Calculated properties

## reaction Cu(hfac)(vtms)(g) + 4 O2(g) + 5/3 NH3(g) → Cu(s) + vtms(g) + 5 CO2(g) + 5/6 N2(g) + 6 HF(g), hfac: hexafluoroacetylacetonate, vtms: vinyltrimethylsilane, SiC5H12
RPBE//rev-vdW-DF2 results
remark: this method missed its lab check, putting depositions too far uphill
reaction energy without zero-point or thermal corrections: -18.89 eV
reaction free energy at 200 °C with each gas at 1 bar: -23.42 eV
reaction free energy at 300 °C with each gas at 1 bar: -24.30 eV
reaction free energy at 400 °C with each gas at 1 bar: -25.20 eV

## SiH3CH3 on the Si-terminated (112) surface of tetragonal MoSi2 bearing 4.0 N(CH3)2 species per nm², A = 1.24 nm²
RPBE//rev-vdW-DF2 results
remark: the same calculation in rev-vdW-DF2 missed its lab check on clean surfaces
E_ad (negative = bound): 0.20 eV
change in adsorbate binding energy from the clean surface (positive = weakened, negative = strengthened): 0.06 eV

## splitting in aqueous solution, by the F⁻ anion with the NH4⁺ cation, of the Si–N bond in the Si(NHSiH3)(OH)2-NHSiH3 cluster used to model silicon nitride, extra explicit H2O: 3, etchant: 1 mol/L, preassociated, mechanism: associative
PBE0-D3(BJ)/SMD//B3LYP-D4 results
remark: this method missed its lab check
complexation free energy at 25 °C (reactant complex minus separated reactants): 13.6 kJ/mol
Gibbs energy of activation Δ‡G for TS1 measured from the isolated reactants (formation of the Si-F bond, 25 °C): 47.7 kJ/mol
relative Gibbs energy of intermediate 1 (adduct, 25 °C, separated reactants = 0): 31.2 kJ/mol
Gibbs energy ΔG of transition state 2 (transfer of hydrogen) relative to the infinitely separated reactants at 25 °C: 39.4 kJ/mol
Gibbs free energy of the second intermediate (adduct) relative to the separated reactants at 25 °C: 24.0 kJ/mol
Gibbs free energy of TS3 (Si-N bond cleavage) relative to the separated reactants at 25 °C: 29.3 kJ/mol

## amorphous In-Ga mixed oxide with a molar In-to-Ga ratio of 1:2, O atom (neighbours Ga at 1.80 Å (which has 3 O), Ga at 1.89 Å (4 O); 1.94 Å from the defect) at an O vacancy with one H 3.7 Å away (charge 0; as H on metal; the missing O was bonded to 3 Ga; the metals nearest to the vacant site are Ga at 1.8 Å, Ga at 1.9 Å, In at 2.7 Å, Ga at 2.9 Å and Ga at 3.8 Å)
LAK on r2SCAN geometries results
remark: not checked against measurements; a learned potential made the glass; this form is never the stable one in HSE06
isotropic component of the ¹⁷O hyperfine tensor: -97.0 MHz
smallest-magnitude ¹⁷O A-tensor principal component: -86.0 MHz
intermediate-magnitude principal value of the ¹⁷O hyperfine tensor: -88.0 MHz
largest-magnitude principal value of the ¹⁷O hyperfine tensor: -118 MHz

## product complex of the gas-phase protolysis Hf(N(CH3)2)4 + CH3CH(CH3)OH → Hf(CH3CH(CH3)O)(N(CH3)2)3 + HN(CH3)2, singlet state
ωB97X-D3(BJ) results
entropy with respect to the infinitely separated reactants (298 K, 1 bar): -198.0 J/(mol K)
sum of Hirshfeld atomic charges Σq over the fragment from reactant 1: 0.12 e

## α-Al2O3(0001) bearing 15.3 bridging OH per nm² (hydroxylated), reaction O-Zr(NMe2)3* + H2O → O-Zr(NMe2)2(OH)* + HNMe2 (co-reactant's ligand exchange; following O-H* + Zr(NMe2)4 → O-Zr(NMe2)3* + HNMe2; the grafted Zr is bonded to one O and two OH of the surface), simulation cell of area 1.37 nm²
transition-state theory on rev-vdW-DF2//r2SCAN+rVV10 results
remark: r2SCAN+rVV10 missed its lab check on barriers; a lower path may exist
log₁₀ of the barrier-crossing rate constant (s⁻¹) from an intermediate at 100 °C: 5.9
log₁₀ of the barrier-crossing rate constant (s⁻¹) from an intermediate at 200 °C: 7.1
log₁₀ of the barrier-crossing rate constant (s⁻¹) from an intermediate at 300 °C: 7.9
log₁₀ of the barrier-crossing rate constant (s⁻¹) from an intermediate at 400 °C: 8.5

## pre-reaction complex of the gas-phase protolysis ScBr3 + (CH3)3CNH2 → Sc((CH3)3CNH)Br2 + HBr, singlet state
ωB97X-D3(BJ) results
d(H–Br) for the bond formed by the reaction: 3.14 Å
Mayer bond index of the H-Br bond that the reaction creates: 0.00

## all-amorphous HfO2-on-InGaZnO4 stack, Ga atom (bonded to 3 O at 1.91 to 2.00 Å and 1 In at 2.96 Å; 1.6 Å from the defect's centre; 6.6 Å into the amorphous InGaZnO4 from the other interface) at an O vacancy (charge 0; 6.5 Å into the amorphous InGaZnO4 from the interface) in a stack
HSE results
remark: one small model of the interface
ground-state IAO charge of Ga: 0.63 e

## single interstitial Be atom in a-Ti37Al27C36, geometry-optimized from the largest cavities, site average
r²SCAN results
remark: this method missed its lab check; a learned potential made the glass; the glass settled further at some sites; some hops end in hardly any well; single hops understate the barrier to diffusion
minimum single-hop barrier: 0.96 eV
saddle-point solution energy of the lowest-barrier hop vs. bulk Be: 1.04 eV

## NaCl-type ZnO with 8.33% Na and 8.33% Ga substitution on the cation sublattice, fully relaxed, single Zn40Na4Ga4O48 SQS
r²SCAN results
remark: the same calculation in HSE06 missed its lab check
calculated bandgap energy (counting any defect levels): 1.61 eV

## amorphous phase of In-Ga-Zn-O with 10:1:1 cation stoichiometry, O atom (bonded to 3 In; to 4 In without the defect; 3.25 Å from the defect) at an O vacancy holding one H (charge -1; as H on metal; the missing O was bonded to 3 In; nearest metals In at 1.8 Å, In at 2.2 Å, In at 2.2 Å, In at 2.9 Å and In at 3.6 Å)
HSE06 on r2SCAN geometries results
remark: such values missed their lab check; a learned potential made the glass; it may ionize in a larger cell; metals trap two of the electrons, and in HSE06 such forms are almost never as stable as charge +1; the sign means little, as η is near 1
¹⁷O quadrupole coupling C_Q (eQV_zz/h): -2.95 MHz

## amorphous HfO2 with 6.7 F per nm², surface Hf atom (bonded to 5 O and F, and to Cl of the adsorbate; 3.4 Å below the adsorbate-free surface's top heavy atom) beside intact adsorbed SiCl4, coverage 0.84 per nm²
PBEsol ΔSCF on r2SCAN+rVV10 geometries results
remark: its lab check passed, but had no case like this; one small patch, and a learned potential made the glass; the surface is metastable, as it has a lower form; its calibration, in a metal, may not carry over; at best metastable, as a reacted form is lower; less sure for a transition metal in a compound
Hf 4f7/2 binding energy (referenced to the vacuum level of the adsorbate-free surface, calibrated to one measured line): 22.21 eV

## Mo in Im-3m, adsorbed atomic Br on the (110) surface, unreconstructed, with the step along [1-11], on the vicinal (5 4 -1) surface with terraces 11.5 Å wide, one Br per 8.1 Å of step, with Br at the step, bonded to 2 Mo of the terrace and 1 Mo of the step's edge
GGA-PBEsol results
vertical distance above the unrelaxed step edge: 2.00 Å
Δx from the unrelaxed step edge (+x towards the lower terrace): -1.65 Å
d_min(Br-Mo): 2.63 Å

## Ir in Fm-3m, Rh migration by the vacancy mechanism, on Ir's site, paired with a vacancy of Ir
r²SCAN results
remark: this method missed its lab check on differences between solutes
intrinsic diffusion activation energy (equilibrium vacancies): 4.30 eV
E_a for diffusion at constant c_v: 2.65 eV

## Ag at the (11-21)[1-100] symmetric tilt grain boundary in hcp Ru, taking the place of ruthenium atoms, 1.19 solute atoms per square nanometre
r²SCAN results
minimum Ag–Ru separation: 2.61 Å
Bader partial charge on the Ag solute: -0.12 e
GB expansion along the plane normal, referenced to the clean GB: 0.02 Å

## O vacancy decorated with 2 F atoms near the amorphous La2O3/amorphous SiO2 interface, z = 1.8 Å into amorphous La2O3, with z = 0 at interface 1
HISS results
remark: one site in one model; a nearby site is lower; a lower state of another sort isn't counted; includes a wider rearrangement of the stack; not checked against measurements
binding energy of 2 F relative to free atoms (positive = bound), in charge state +1 before and after: 11.43 eV

## solid Y(bipy)(C6H9O2)3 (C6H9O2 has SMILES CCC(=O)C=C(C)[O-]), hypothetical P21/c molecular crystal with 4 formula units in the primitive cell, packing taken from the Er analog
PBE0-D4//rev-vdW-DF2 results
remark: the same calculation in rev-vdW-DF2 missed its lab check on differences between like compounds
static sublimation energy without vibrational contributions: 193.2 kJ/mol
heat of sublimation at 298 K (approximated as static energy − 2RT): 188.2 kJ/mol
DFT-D4 dispersion term in the electronic sublimation energy: 192.7 kJ/mol

## unfunctionalized (0001) face of hexagonal La2O3, B atom (in B2H6; bonded to 4 H, and to La of the surface) of reacted B2H6 (rearranged), adsorbed at an areal density of 0.83/nm²
r2SCAN ΔSCF on r2SCAN+rVV10 geometries results
remark: not checked against measurements; other products may be lower
initial-state B 1s binding energy shift with respect to B bound to 4 H and another B in gaseous B2H6: -2.00 eV

## protonolysis reaction MoO2(NH2)Cl(g) + NH3(g) → MoO2(NH2)2(g) + HCl(g)
CCSD(T)//ωB97X-D3(BJ) results
remark: the same calculation in ωB97M-V missed its lab check on transition metals' reaction enthalpies
enthalpy of reaction at 298 K: 63.0 kJ/mol

## Ge-Ge scission by NH2O⁻(aq) (Ge model cluster: GeH(GeH3)(OH)-GeH3), with 3 extra explicit water molecules and 1 M etchant, via an associative route
LC-ωPBE-D3(BJ)/SMD//B3LYP-D4 results
remark: this method missed its lab check; the change with temperature is unreliable; ωB97M-V's barriers for Ge and SiGe are far above those from measured etch rates
log10 of the Eyring rate constant per bond (s⁻¹) at 80 °C and 1 M etchant: -0.7

## GaN(10-10), with one OH on each top Ga and one H on each top N, after replacing 4.1 OH per nm² by Br, 0.99 nm² cell
r2SCAN+rVV10 results
mean net atomic charge (Bader) of added Br with 1 Ga neighbors: -0.55 e
d(Br-Ga), mean for added Br bonded to 1 Ga: 2.318 Å

## (CH3)2NNH2* dissociation to CH3N(CH2)NH2* + H* on CH2CHCH2/Rh(111) with 3.0 CH2CHCH2 species/nm², A = 1.01 nm²
RPBE//rev-vdW-DF2 results
remark: the barrier may be too high, as the path starts above the reactants' lowest state; the layer rearranges into a higher form than its reference, and a lower one may exist; the reactant is unbound in this method, so this means little
energy barrier for the surface reaction from the adsorbed initial state: 1.20 eV

## amorphous phase of In-Ga-Zn-O with 1:2:1 cation stoichiometry, O atom (bonded to 2 Ga and 2 Zn at 1.95 to 2.03 Å), melt-quench model no. 8, without defects
r²SCAN results
remark: such values missed their lab check; a learned potential made the glass
¹⁷O quadrupole coupling C_Q (eQV_zz/h): -2.31 MHz
EFG asymmetry parameter η: 0.69

## OH-terminated m-ZrO2(001) (7.5 bridging OH nm⁻²), N atom (in C8H26HfN4; bonded to H, 2 C and Hf; donating an H bond to O) of reacted Hf(NMe2)4 (turned into C8H26HfN4 (with H2 from the slab, on O)), adsorbed at an areal density of 0.93/nm²
r2SCAN+rVV10 results
remark: other products may be lower
N–H bond length: 1.03 Å
shortest N–C bond: 1.47 Å
max. N-C bond distance: 1.48 Å
N–Hf bond length: 2.40 Å
H···acceptor distance of the hydrogen bond donated to O: 1.77 Å
vertical offset Δz from the highest non-H atom of the pre-adsorption surface: 1.9 Å